First-principles data

* Ag-Al compound Ag2Al in Cmmm: RPA@r2SCAN ΔEf 0.0 eV per atom
* Sc4Y3N7 in R3m: optB88-vdW (remark: doubtful: it includes the strain energy of another functional's geometry) ΔEf -2.1 eV per atom